DFT-r2SCAN gives Al1 Li8 Sn1 (R-3m, #166) a crystallographic density Dx of 1.88 g/cm^3, an energy above the convex hull of competing phases of 25 meV/atom, a cohesive energy of 2.18 eV atom⁻¹ and an electronic density of states at the Fermi level N(EF) of 0.25 per eV per atom. DFT-PBE predicts that Eu(OH)Cl (P63mc) has a crystallographic density Dx of 4.59 g/cm^3, an energy above the convex hull of competing phases of -23 meV/atom and a cohesive energy of 4.27 eV atom⁻¹.